First-principles data

We ran r2SCAN on a neutral Zr vacancy (9-fold site) in ZrRuSi (Cc) (36-atom cell, from the pure elements) and found that its energy of formation is 4.05 eV.
We ran r2SCAN+SOC on Ca on the Mg site (CaMg) (site 3 of 3) in intermetallic Mg₉In₄ (I4/m) (1 out of 27) and found that its mean density of states in a window of roughly ±0.4 eV centred on E_F is 0.372 states/eV per atom.
When intermetallic Pd₂Au₅Ag (Pbam) is calculated with r2SCAN+SOC, the mean density of states in a window of roughly ±0.4 eV centred on E_F is 0.332 states/eV per atom.
When intermetallic Sr₆Pt₂Au (P3̄1m) is calculated with r2SCAN, the mean density of states in a window of roughly ±0.2 eV centred on E_F is 0.481 states/eV per atom.
We ran r2SCAN on Hf on the Bi site (HfBi) in LiBiO₃ (lithium bismuth oxide) (R3c) (1 out of 8) and found that its net magnetic moment of the simulation cell (spin only) is 0.999 Bohr magnetons and its highest spin moment of any atom is 0.136 Bohr magnetons.
When a neutral missing In atom (VIn) in intermetallic HfMn₄In (F4̄3m) (calculated in a cell of 24 atoms) is calculated with r2SCAN (remark: doubtful), the net magnetic moment of the simulation cell (spin only) is 53.88 Bohr magnetons.
We ran HSE03 on an ultrathin sheet of Pb₂GeBr₆ (P3̄1m) (layer count 2) and found that its theoretical lowest direct bandgap is 3.048 eV and its hole eff. mass (directional harmonic avg.) is 2.626 mₑ.
We ran SCAN+rVV10 on Ag substituting for Mg in chalcopyrite MgSiP2 (I-42d) (1 in 10) (remark: doubtful: it includes the strain energy of another functional's geometry) and found that its substitution energy E_sub is 2.29 eV.
We ran r2SCAN on Ti on the Al site (TiAl) (site 9 of 9) in InAl₉Sb₁₀ (indium aluminum antimonide) (P1) (1 out of 18) and found that its lattice parameter a is 4.404 Å, its unit-cell parameter b is 7.625 Å, its unit-cell parameter c is 18.12 Å, its mean dopant–neighbour distance over the 4 closest atoms is 2.724 Å and its relative variation of the volume per atom is 0.481 %.
When CdZn₃SSe₂Te (Ima2) is calculated with r2SCAN, the CBM effective mass is 0.13 mₑ.
We ran r2SCAN on Sn substituting for As in Sc4SiAsS2 (P2/m) (1 in 4) and found that its lattice parameter a is 6.574 Å, its unit-cell parameter b is 3.792 Å, its unit-cell parameter c is 6.634 Å, its mean dopant–neighbour distance over the 6 closest atoms is 2.791 Å and its relative variation of the volume per atom is 1.515 %.
When Ru substituting for Ir (8-fold site) in Ti2FeIr2PdAl2 (P-4m2) (1 in 8) is calculated with r2SCAN, the mean density of states in a window of roughly ±0.4 eV centred on E_F is 0.447 states/eV per atom, the spin polarization near E_F is 25.81 %, the net magnetic moment of the simulation cell (spin only) is 2.396 Bohr magnetons and the highest spin moment of any atom is 1.430 Bohr magnetons.
When intermetallic CaSc₄Pd₅ (P4/mmm) is calculated with r2SCAN, the mean atomic volume is 18.7 Å³/atom.
When the (11-20) surface of ScSb (P63/mmc) (4.1 Å film) is calculated with HSE06, the theoretical lowest direct bandgap is 1.402 eV.
We ran PBEsol on neutral O in an interstitial position (Oᵢ) in VW₂TaS₈ (vanadium tungsten tantalum sulfide) (P3m1) (relative to the pure elements, supercell of 36 atoms) (remark: doubtful: it includes the strain energy of another functional's geometry) and found that its energy of formation is 0.27 eV.
We ran r2SCAN on intermetallic BaLa₂Zn₃(110) surface (P4/mmm) (film thickness 10.7 Å) (remark: doubtful) and found that its mean density of states in a window of roughly ±0.2 eV centred on E_F is 0.780 states/eV per atom.